Computed values

PBEsol at r²SCAN's lattice run on 4H-SiC, magnesium–carbon complex (Mg_Si–C_Si), 4H polytype, charge state 0, C1 symmetry, close to Cs (remark: the ground state's spin is unsure) finished: length of the defect's shortest C-C bond = 1.429 angstrom
transition-state theory on r²SCAN+rVV10 run on a-Si3N4 slab terminated by NH2 (4.3 nm⁻²) and NH (4.3 nm⁻²), MoO2Cl2 adsorbed on a full inhibitor layer of benzotriazole (bound by benzotriazole + NH2* → C6H4N3* + NH3; 3.4 per nm²), less one molecule per cell,, simulation cell cross-section 1.16 nm² (remark: not checked against measurements; one patch of a glass that a learned potential made; the slab has a lower form; with estimated vibrations) finished: molecular desorption activation energy from the local Arrhenius slope at 400 °C = 1.06 eV, log10 of the desorption prefactor of the molecularly adsorbed species in s⁻¹ at 400 °C = 17.3, log10 of the molecular desorption rate constant in s⁻¹ at 250 °C = 7.1, log10 of the molecular desorption rate constant in s⁻¹ at 400 °C = 9.4, log10 of the molecular desorption rate constant in s⁻¹ at 550 °C = 10.8
r2SCAN run on InGaZnO4 (amorphous, quench rate = 270 K/ps), O atom (bonded to 2 In and 3 Zn at 2.08 to 2.33 Å), quenched, defect-free, sample ID 4 (remark: such values missed their lab check; a learned potential made the glass) finished: NQCC C_Q for ¹⁷O = 2.24 MHz, asymmetry parameter η of the electric field gradient tensor = 0.71
PBEsol on rescaled r²SCAN geometries run on W [Im-3m], B at a vacancy trap site, B coordinated by 5 W, vacancy formation energy included, B from B2H6 releasing H2 (remark: not checked against measurements) finished: solution energy without ZPE correction = 2.73 eV, zero-point-corrected dissolution energy (zero-point term from r²SCAN) = 2.36 eV